PET-MAD (a learned potential) gives a (20-23) grain boundary in Ru with C in hole 2 and S in hole 3 and S for its tight atom a segregation energy per defect of -0.588 eV and an excess volume per unit area of 1.17 Å.
PET-MAD (a learned potential) predicts that oxygen on the (111) face of copper subjected to -1.5% strain has an adsorption energy ΔE_O at θ = 1/4 ML of -2.62 eV, an incremental adsorption energy of O from 1/4 to 1/2 ML coverage of -1.14 eV, an energy of adsorption of additional oxygen from 1/2 up to 1 monolayer coverage of 0.598 eV and a ν⊥(O) at 1/4 ML of 494 cm^-1.